Simulation summary

formula  space group  system  functional  remark  result
N/Al(111)  -  nitrogen in the energetically favored site, area density 2.0 nm⁻²  rev-vdW-DF2  -  vertical offset of N above the highest atoms of the clean substrate -0.24 angstrom; distance between N and the closest Al atom 1.87 angstrom; Bader charge on N -2.40 e
bromine-terminated silicon (111) with one Si-Br bond per top-layer atom  -  etch step (*Si)3SiBr + HF(g) → (*Si)3SiF + HBr(g) (HF replacing Br), 1.15 nm² supercell  HSE06-D3(BJ)//r2SCAN+rVV10 with a CCSD(T) cluster correction  r2SCAN+rVV10 missed its lab check on barriers; a higher saddle may lie on the way  activation energy Ea with respect to the adsorbed reactant state 2.04 eV; transition state energy ETS referenced to the free reactants 1.89 eV; energy barrier for the back reaction from the adsorbed product complex 2.23 eV
amorphous InGaZnO4  -  Zn atom (neighbours O at 1.93, 2.06, 2.07, 2.17 and 2.22 Å; nearest metal Zn at 2.66 Å), quenched, defect-free, sample ID 8  LAK ΔSCF on r2SCAN geometries  not checked against measurements; a learned potential made the glass  zinc 2p core-level binding energy minus its mean value in the film without defects 0.05 eV
AlN(0001) with 3/4 ML NH2 and 1/4 ML NH3 on the top-layer Al atoms  -  bis(ethylbenzene)molybdenum adsorbed, 1.00 nm² surface unit cell  r2SCAN+rVV10  not checked against measurements; a structure isn't fully relaxed; the polar slab has an unscreened field  molecular ΔE_ads (negative for binding) -0.91 eV
ordered Sc0.125Al0.875N  Cm  point defect Ru_Al, alloy with ordered site occupancy, 2a crystallographic site with 4 adjacent nitrogen atoms, 1.91 Å away on average  DD-RSH-CAM  -  lowest stable net charge -2 e
alpha-quartz SiO2  P3221  Cu on Si's site, charge -2, spin 1/2, about C2 symmetry, nucleus: Cu with 4 O at 1.87 to 1.93 Å, part of the defect and with the most spin  DD-PBE0 on HSE06 geometries  transition-metal guests' couplings missed their lab check; the orbital term is left out, and may be large  dipolar ⁶³Cu hyperfine coupling A_dip (A∥ = A_iso + 2A_dip) -307 MHz
CH2CNH_ads on rhodium (111)  -  -  RPBE//rev-vdW-DF2  the same calculation in rev-vdW-DF2 missed its lab check on binding energies  adsorption free energy in the harmonic approximation at 200 °C and 10 Pa 0.17 eV; adsorption free energy in the harmonic approximation at 300 °C and 10 Pa 0.46 eV; adsorption free energy in the harmonic approximation at 400 °C and 10 Pa 0.74 eV
polar orthorhombic (Pca21) HfO2 with Be on 3.12% of the cation sites and compensating vacancies on 1.56% of the O sites  -  σ = 0, one Hf31BeO63 SQS supercell, coherent polarization reversal with polar/spacer layer exchange  r2SCAN+rVV10  not checked against measurements  energy of the switched state referenced to the as-built state, dopants staying on the same sites -2.0 meV per formula unit; Psp (half the switching charge along c) 47.7 μC cm⁻²
F_O in amorphous In-Ga-Zn-O (In:Ga:Zn = 5:1:6)  -  Fermi level at the CB minimum, reservoirs ½F2 and ½O2  HSE06 (relaxed in HSE06)  a learned potential made the glass; not checked against measurements; some sites trap no further electrons; some of its traps are shallow in r2SCAN, and may ionise in a larger cell  standard deviation of the formation energy over sites, charge state -1 0.60 eV
pristine Ru(0001)  -  Ru atom (in C9H9O3Ru; bonded to 7 C) of the adsorbed product of the step Ru(dmbd)(CO)3 → C9H9O3Ru* + H* (Ru(dmbd)(CO)3 dissociates at a C-H bond of one of the diene's methyls; dmbd = 2,3-dimethylbutadiene), coverage 0.99 × 10¹⁴ cm⁻²  r2SCAN ΔSCF on r2SCAN+rVV10 geometries  its lab check passed, but had no case like this; the product may have lower forms; a charge-transfer final state, so the main line may lie higher; less sure for a transition metal in a compound  Ru 3d5/2 binding energy (referenced to the Fermi level, calibrated to one measured line) 281.27 eV; binding energy offset of the ruthenium 3d5/2 photoemission peak from the substrate's own peak 1.28 eV; final-state (screening) contribution to the Ru 3d5/2 binding energy shift from the substrate line 0.68 eV
aqueous acid–base equilibrium [WO(C6H4O2)(OH)2(H2O)] ⇌ H⁺ + [WO2(C6H4O2)(OH)(H2O)]⁻  -  ligand, in any protonation state: catecholate  r2SCAN-D4/SMD//B3LYP-D4 with 12 explicit outer waters  the same calculation in ωB97M-V/SMD missed its lab check; the method's mean absolute error on like measurements is 2.6 log units  pK_a at 25 °C 0.3
α-Al2O3  -  O_i–H_i center, charge -1, C1 symmetry, local vibrational mode: the 3rd highest of 5, shared by the defect's O and H  PBEsol at r2SCAN's lattice  -  vibrational wavenumber in the harmonic approximation using a cell with 80 sites and a single k point 1054 cm^-1
a-Si2N2O  -  reaction Si-N + HBr → Si-Br + H-N of one molecule with one Si-N bond, one site chosen for a low TS energy: bond length 1.72 Å, Si under attack bound to 1 O and 3 N, departing N bound to 3 Si at 87° and 122° from the bond  PBE0-D3(BJ) on r2SCAN+rVV10 geometries  a learned potential made the glass; the attacked bond doesn't fully break  calculated HOMO–LUMO gap of the product cell at Γ 4.93 eV
the reaction 2 AlH3(N(CH3)3)(g) + MoI4(g) → Mo(s) + 2 AlHI2(g) + 2 N(CH3)3(g) + 2 H2(g)  -  -  ωB97M-V with measured sublimation enthalpies  this method missed its lab check  reaction enthalpy at 298 K -3.06 eV
monoclinic HfO2  P21/c  F on O's site, charge +1, at a 3-fold site of O, C1 symmetry  HSE06 at r2SCAN's lattice  -  average distance between the defect F atom and 2 neighboring Hf atoms 2.169 angstrom
freestanding ZrO2 membrane with (100) faces and 6 cation layers, derived from the monoclinic P21/c polymorph  -  -1.5% in-plane biaxial strain, unpassivated  r2SCAN+rVV10  not checked against measurements  cation interlayer distance d_1,2, counted from the surface and averaged over the two sides of the slab 2.255 angstrom; cation interlayer distance d_2,3, counted from the surface and averaged over the two sides of the slab 2.829 angstrom; cation interlayer distance d_3,4, counted from the surface and averaged over the two sides of the slab 2.292 angstrom